The (100) surface of Mg2ZrRh [I4/mmm] (6.4 Å film) was studied in HISS, where its WF equals 3.7 eV.
Within TM, tetragonal Ca₂TaIr₄Si₃ [#115] is found to have an electronic density of states near the Fermi level (within about 0.4 eV) of 0.510 states/eV per atom.
A neutral Pt vacancy in tetragonal Rh₄PtGa₅ [#123] (40-atom host supercell) was studied in PBEsol, where its electronic density of states near the Fermi level (within about 0.4 eV) equals 0.355 states/eV per atom.
A neutral Ca vacancy in CaAl2S2Se2 [Cccm] (56-atom cell) was studied in DD-PBE0 (remark: doubtful), where its net spin magnetic moment per cell equals 2 Bohr magnetons.
Within r²SCAN, the (100) surface of CsPb2Cl5 [Immm] (4.3 Å film) is found to have an avg. NN distance rNN of 2.805 Å, a z_max − z_min of the slab's atomic positions of 3.008 Å and a shortest nearest-neighbor distance of 2.699 Å.
Within PBEsol, the (10-10) surface of ZrNiAl [P-62m] (17.8 Å film) is found to have a WF of 3.7 eV.
Within HSE06, substitutional O on the N site in rhombohedral HfZr₂N [#166] (1 out of 7) is found to have an electronic density of states near the Fermi level (within about 0.4 eV) of 0.679 states/eV per atom.
monoclinic ThZr₂O₆ [#12] was studied in r2SCAN+D3(BJ)-ATM, where its average ε∞ equals 4.165 and its direction-averaged n(0) equals 2.041.